Calculated properties

| formula | system | functional | remark | result |
|---|---|---|---|---|
| a-InGaO (In:Ga = 1:1) | O atom (bonded to 2 In and 2 Ga; 2.76 Å from the defect) at an O vacancy (charge +2; the missing O was bonded to 2 In and 1 Ga; nearest metals In at 2.2 Å, In at 2.4 Å, Ga at 2.8 Å, Ga at 3.1 Å and Ga at 3.4 Å) | r2SCAN | such values missed their lab check; a learned potential made the glass; includes a lasting rearrangement of the glass | C_Q(¹⁷O) -2.79 MHz; electric-field-gradient (EFG) asymmetry η 0.41 |
| a-InGaO (In:Ga = 3:1) | O atom (bonded to 3 In and 1 Ga at 1.83 to 2.55 Å), no defects, quench #1 | HSE06 on r2SCAN geometries | such values missed their lab check; a learned potential made the glass | C_Q(¹⁷O) 2.15 MHz |
| amorphous InGaZnO₄ | O atom (bonded to 2 In, 1 Ga and 1 Zn; 3.38 Å from the defect) at an O vacancy holding one H (charge +1; as H on metal; the missing O was bonded to 1 In, 1 Ga and 2 Zn; nearest metals Zn at 2.1 Å, Ga at 2.1 Å, In at 2.1 Å, Zn at 2.3 Å and Zn at 3.3 Å) | HSE06 on r2SCAN geometries | such values missed their lab check; a learned potential made the glass | C_Q(¹⁷O) 3.48 MHz |
| a-InZnO (In:Zn = 5:1) | O atom (bonded to 4 In; 3.94 Å from the defect) at an O vacancy (charge 0; the missing O was bonded to 1 In and 2 Zn; nearest metals In at 1.7 Å, Zn at 1.7 Å, Zn at 2.6 Å, In at 3.5 Å and In at 3.6 Å) | LAK on r2SCAN geometries | such values missed their lab check; a learned potential made the glass; the sign means little, as η is near 1 | C_Q(¹⁷O) -1.93 MHz |